First-principles data

1. thallium tungstate (Tl2WO4) [C2], (001) surface plane: r2SCAN+rVV10 valence band maximum below the vacuum level 5.6 eV
2. (20-1)-oriented monoclinic dysprosium oxide surface: DFT (r2SCAN) (remark: 4f levels left out) valence band maximum below the vacuum level 6.5 eV
3. yttrium metaborate (YB3O6) [P-1], (101) surface plane: r2SCAN+rVV10 valence band maximum below the vacuum level 7.0 eV
4. (10-14)-oriented Cd1 O2 Zn1 surface [R-3m]: DFT (r2SCAN) valence band maximum below the vacuum level 5.1 eV